First-principles data

When 9R-BaSiO3 (-1.5% uniaxial strain along [1-100]) is calculated with AM05, the mean atomic volume is 11.7 Å3/atom.
When monoclinic In2PSb (C2/m) is calculated with LDA, the calculated energy band gap is 0.00 eV.
We ran PBEsol on tetragonal Fe3InAl2 (P4/mmm) and found that its bulk modulus is 120 GPa.
We ran r²SCAN on orthorhombic GaAlSb2 (Pmn2_1) and found that its mean atomic volume is 29.2 Å3/atom.
When tetragonal Na3LiSe2 (P-4m2) is calculated with r²SCAN (remark: doubtful), the hole eff. mass (directional harmonic avg.) is 0.855 m_e.
When orthorhombic Lu2ZnSb (Amm2) is calculated with r²SCAN-L, the density of states N(E) averaged over approximately E_F ± 0.2 eV is 0.583 states/eV per atom and the average v_F is 4.073 10⁵ m/s.
When hexagonal Sc4InAl (P-6m2) is calculated with PBEsol, the density of states N(E) averaged over approximately E_F ± 0.2 eV is 1.364 states/eV per atom, the G_VRH is 44.75 GPa, the Young's modulus (Voigt–Reuss–Hill average) is 111.6 GPa, the C11 is 137.6 GPa, the C12 is 64.28 GPa and the C13 is 30.30 GPa.
We ran r²SCAN+rVV10 on trigonal Co2AlSi2 (P-3m1) (+1.5% biaxial strain in the (10-10) plane) and found that its density of states N(E) averaged over approximately E_F ± 0.2 eV is 0.286 states/eV per atom.
When Ta3Ru (Cmcm) is calculated with PBEsol, the heat of formation is -0.23 eV/atom.
When Be2SnSiP4 (I-4) (+2% biaxial strain in the (001) plane) is calculated with r²SCAN, the static dielectric constant κ is 11.1.
We ran r²SCAN on tetragonal CuInGeS4 (I-4) (+2% biaxial strain in the (100) plane) and found that its unit cell dimension c is 10.29 angstrom, its density is 3.943 g/cm3, its mean NN distance is 2.286 angstrom, its distance from sulfur to the closest atom in its first coordination shell is 2.240 angstrom, its d_max from S to its first coordination shell is 2.496 angstrom and its out-of-plane strain normal to (100) is -2.083 %. In experiments on unstrained CuInGeS4 (tetragonal), the density is 4.02 g/cm³ (directly measured).
When Ni4InSb (C2/m) is calculated with AM05, the density of states N(E) averaged over approximately E_F ± 0.2 eV is 0.657 states/eV per atom.